SrAcGaTiO6 [F-43m] was studied in PBE0, where its total magnetic moment per atom equals 0.00 μB per atom. When Sc2O3 (Ia-3) is measured, the refractive index is 1.88 (at 550 nm). Within r2SCAN, of the electrons alone, at long wavelengths, B-type scandia [C2/m, no. 12] is found to have an optical birefringence of 0.052 and an index of refraction (n) of 2.151. Within DFT (r2SCAN), triclinic Pb<sub>5</sub>Bi<sub>4</sub>Sn<sub>2</sub>Te<sub>11</sub>Se<sub>2</sub> [P-1, no. 2] is found to have a modulus of elasticity in shear of 19 GPa and a modulus of elasticity of 47 GPa. Within Boltzmann equation in the hybrid HSE06, trigonal CdZnTeS [P3m1, no. 156] (temperature: 300) is found to have an orientationally averaged κ<sub>ph</sub> at T = 300 K from the BTE with HSE06 force constants of 10.91 W m⁻¹ K⁻¹, a κ<sub>L</sub> along the lowest-κ direction at 300 K (HSE06, BTE) of 9.69 W m⁻¹ K⁻¹, a κ<sub>ph</sub> anisotropy ratio (max/min, 300 K, HSE06-BTE) of 1.19, a mode-averaged relative phonon linewidth ⟨Γ/ω⟩ (HSE06 + BTE, 300 K) of 1.13 % and a κ<sub>C</sub>/(κ<sub>P</sub> + κ<sub>C</sub>) at 300 K (phonon BTE, HSE06) of 0.31 %.